Calculated properties

dichromium nitride (Cr2N) (space group P-31m)
functional: r2SCAN meta-GGA
⟨V_Bader⟩(Cr): 10.8 Å³
⟨V_Bader⟩(N): 9.3 Å³

elpasolite GdNaRb2F6
functional: r2SCAN meta-GGA
⟨V_Bader⟩(Rb): 26.3 Å³
⟨V_Bader⟩(Na): 7.6 Å³
⟨V_Bader⟩(Gd): 14.2 Å³
⟨V_Bader⟩(F): 17.0 Å³